Simulation summary

VMnFe2 (F-43m) by r²SCAN → R(450 nm) 53 %, R(550 nm) 59 %, R(633 nm) 57 %, R(650 nm) 56 %
B₄TiV (P6/mmm, no. 191) by r²SCAN → R(450 nm) 51 %, R(550 nm) 52 %, R(633 nm) 51 %, R(650 nm) 51 %
Ba₂PdPt₃ (R-3m, no. 166) by r²SCAN → R(450 nm) 42 %, R(550 nm) 59 %, R(633 nm) 55 %, R(650 nm) 55 %
Ca₃Cu₂Sn₃ (Cmcm, no. 63) by r²SCAN → R(450 nm) 49 %, R(550 nm) 52 %, R(633 nm) 53 %, R(650 nm) 53 %
Ba3CaAu4 (P4/mmm) by r²SCAN → R(450 nm) 29 %, R(550 nm) 30 %, R(633 nm) 46 %, R(650 nm) 49 %
Sc3Mg12Zr (P4/mmm) by r²SCAN → R(450 nm) 55 %, R(550 nm) 55 %, R(633 nm) 57 %, R(650 nm) 58 %
Ca2Rh4InSb3 (P-4m2) by r²SCAN → R(450 nm) 43 %, R(550 nm) 53 %, R(633 nm) 55 %, R(650 nm) 57 %
Al₈Mo₂Si (C2/m, no. 12) by r²SCAN → R(450 nm) 53 %, R(550 nm) 51 %, R(633 nm) 50 %, R(650 nm) 49 %
Li2Ba3PaO6 (P-3m1) by r²SCAN → R(450 nm) 12 %, R(550 nm) 9 %, R(633 nm) 8 %, R(650 nm) 8 %
Y4ZnInAl2 (R-3m) by r²SCAN → R(450 nm) 58 %, R(550 nm) 58 %, R(633 nm) 60 %, R(650 nm) 60 %
Ba₂CaSe₄Y (P2/m, no. 10) by r²SCAN+rVV10 → R(450 nm) 16 %, R(550 nm) 11 %, R(633 nm) 7 %, R(650 nm) 7 %
Al₅Ir₆Zr (Cmmm, no. 65) by r²SCAN → R(450 nm) 43 %, R(550 nm) 45 %, R(633 nm) 51 %, R(650 nm) 51 %
MgO₁₂Sr₄Ti₃ (Im-3m, no. 229) by r²SCAN → R(450 nm) 13 %, R(550 nm) 10 %, R(633 nm) 7 %, R(650 nm) 7 %
Hf₄InS₈ (R-3m, no. 166) by r²SCAN+rVV10 → R(450 nm) 34 %, R(550 nm) 25 %, R(633 nm) 23 %, R(650 nm) 23 %
NbPd₆Sb (P4/mmm, no. 123) by r²SCAN → R(450 nm) 55 %, R(550 nm) 60 %, R(633 nm) 59 %, R(650 nm) 59 %
PrSi₂ (I4₁/amd, no. 141) by r²SCAN → R(450 nm) 55 %, R(550 nm) 58 %, R(633 nm) 61 %, R(650 nm) 61 %